Calculated properties

Crystal, Case, Theory, Remark, ⟨Mg–X⟩ bond length [Å], Smallest nearest-neighbor distance around Mg [Å], Effective CN of Mg atoms, Largest Mg displacement magnitude u_max from ideal positions [Å], ⟨Hf–X⟩ bond length [Å], Smallest nearest-neighbor distance around Hf [Å]
rock-salt MgO:Hf with 1 Hf_Mg and 1 Mg vacancy in 16 formula units, "minimum-energy configuration among those examined, no residual stress, sp. gr. I4/mmm", r2SCAN+rVV10, not checked against measurements, 2.099, 1.973, 5.8, 0.14, 2.064, 2.037